{"formula": "WIr5", "sg": "Cmmm", "xc": "hybrid DFT (HSE06)", "remark": "without LO-TO splitting", "highest zone-center phonon frequency [cm-1]": 225}
{"formula": "Co2MgNNi", "sg": "P4/mmm, tetragonal", "xc": "DFT (r2SCAN)", "remark": "without LO-TO splitting", "highest zone-center phonon frequency [cm-1]": 603}
{"formula": "Ba2BiO6Os", "sg": "R-3, rhombohedral", "case": "ε_[1-100] = -1.5%, uniaxial", "xc": "hybrid DFT (HSE06)", "remark": "not the ground state; doubtful: the cells may differ in a second way, such as a distortion that only some of them made, so their differences needn't come from the stated change; without LO-TO splitting", "highest zone-center phonon frequency [cm-1]": 756}
{"formula": "Cs2FI3V", "sg": "Immm, orthorhombic", "case": "ε_[010] = +3%, uniaxial", "xc": "DFT-PBEsol", "remark": "without LO-TO splitting", "highest zone-center phonon frequency [cm-1]": 309}
{"formula": "CaF2-type nickel disilicide", "case": "+1.5% (110) biaxial strain", "xc": "optPBE-vdW", "remark": "without LO-TO splitting", "highest zone-center phonon frequency [cm-1]": 305}
{"formula": "Se4Te4VW3", "sg": "Pmm2, orthorhombic", "xc": "r2SCAN+rVV10", "remark": "without LO-TO splitting", "highest zone-center phonon frequency [cm-1]": 316}
{"formula": "AgRbS4Sc2", "sg": "P-6m2, hexagonal", "case": "same cell size and shape as RbKSc2S4", "xc": "DFT (r2SCAN)", "remark": "without LO-TO splitting", "highest zone-center phonon frequency [cm-1]": 356}
{"formula": "Rh2CuNi3", "sg": "Cmmm", "xc": "PET-OMat-S (machine-learned potential)", "remark": "without LO-TO splitting", "highest zone-center phonon frequency [cm-1]": 276}
{"formula": "Cl6GeRbSc", "sg": "P312, trigonal", "case": "-2.25% (10-10) biaxial strain", "xc": "hybrid DFT (HSE06)", "remark": "without LO-TO splitting", "highest zone-center phonon frequency [cm-1]": 306}
{"formula": "Nb2Ta4W3", "sg": "P-3m1, trigonal", "case": "same cell size and shape as Nb2W3Mo4", "xc": "DFT (r2SCAN)", "remark": "without LO-TO splitting", "highest zone-center phonon frequency [cm-1]": 242}
{"formula": "C6Si5Sn", "sg": "Pmm2, orthorhombic", "xc": "PET-OMAD-S (machine-learned potential)", "remark": "without LO-TO splitting", "highest zone-center phonon frequency [cm-1]": 872}
{"formula": "Hf4InN2Pt", "sg": "P-6m2, hexagonal", "xc": "DFT-PBEsol", "remark": "without LO-TO splitting", "highest zone-center phonon frequency [cm-1]": 521}